YCrSnO6 (space group No. 9)
functional: r²SCAN+U
electric field gradient (EFG) Vzz at yttrium nuclei: -2.34 ×10²¹ V/m²
EFG asymmetry parameter η at the Y site: 0.91
electric field gradient (EFG) Vzz at chromium nuclei: 6.50 ×10²¹ V/m²
EFG asymmetry parameter η at the Cr site: 0.23
Cr quadrupolar coupling constant CQ (absolute value): 23.6 MHz
frequency of the uppermost Cr NQR line: 11.9 MHz